1. boron monophosphide (F-43m, cubic), Frank partial bounding an intrinsic stacking fault, Burgers vector 1/3⟨111⟩, line along ⟨110⟩, fault plane (111), core structure: 5/7 ring, with every atom fourfold, dipole array with cores 13 Å apart: r2SCAN meta-GGA (remark: not checked against measurements) minimum Voronoi atomic volume deviation from the bulk value in the P dislocation core -12.1 %, upper limit of the per-atom Voronoi volume change with respect to the perfect crystal, P core 16.6 %
2. metallic silver (Fm-3m, cubic), 1/2⟨110⟩ 60-degree dislocation, Burgers vector 1/2⟨110⟩, line along ⟨110⟩, glide plane (111), dipole array with cores 25 Å apart: DFT (PBEsol) (remark: not checked against measurements) lowest Voronoi volume change per atom with respect to the bulk, dislocation core -2.2 %, maximum Voronoi volumetric strain of an atom in the core, relative to bulk 5.8 %, width of the edge displacement-difference profile between 25% and 75% of full slip 12.4 angstrom
3. gallium mononitride (P6_3mc, hexagonal), 30° basal-plane Shockley partial, Burgers vector 1/3⟨1-100⟩, line along ⟨11-20⟩, glide plane (0001), core structure: Ga core: glide set, with its core atoms paired along the line; N core: glide set, unreconstructed, dipole array with cores 15 Å apart: r2SCAN meta-GGA (remark: not checked against measurements) minimum Voronoi atomic volume deviation from the bulk value in the Ga dislocation core -2.9 %, upper limit of the per-atom Voronoi volume change with respect to the perfect crystal, Ga core 15.1 %